the reaction NH2* → NH* + H* on Ru(0001) / harmonic transition-state theory on RPBE//rev-vdW-DF2 / log10(kf/s⁻¹) at 200 °C: 6.1 / log10(kf/s⁻¹) at 300 °C: 7.3 / log10(kf/s⁻¹) at 400 °C: 8.2 / log10 of the reverse rate constant in s⁻¹ at 300 °C, per site at unit coverages: 1.6
the reaction MoCl4* + BH2* → MoCl3* + BH2Cl* on Mo(321) / harmonic transition-state theory on r2SCAN+rVV10//rev-vdW-DF2 (remark: the same calculation in rev-vdW-DF2 missed its lab check on barriers; the barrier may be too low, as DFT didn't follow the whole path; a much lower path may exist; only an estimate, as no saddle converged; a reactant or product has no intact minimum) / log10 of the forward rate constant in site⁻¹ s⁻¹ at 200 °C and unit coverages: -10.4 / log10 of the forward rate constant in site⁻¹ s⁻¹ at 300 °C and unit coverages: -6.4 / log10 of the forward rate constant in site⁻¹ s⁻¹ at 400 °C and unit coverages: -3.6
reaction hfac* + HI* → Hhfac* + I* on Rh(111), Hhfac: hexafluoroacetylacetone (enol), hfac: hexafluoroacetylacetonate / harmonic transition-state theory on r2SCAN+rVV10//rev-vdW-DF2 (remark: the same calculation in rev-vdW-DF2 missed its lab check on barriers; a lower minimum lies just before the saddle; the slab's lower magnetic state isn't used) / log10 of the forward rate constant in site⁻¹ s⁻¹ at 200 °C and unit coverages: 13.0 / log10 of the forward rate constant in site⁻¹ s⁻¹ at 300 °C and unit coverages: 12.9 / log10 of the forward rate constant in site⁻¹ s⁻¹ at 400 °C and unit coverages: 12.7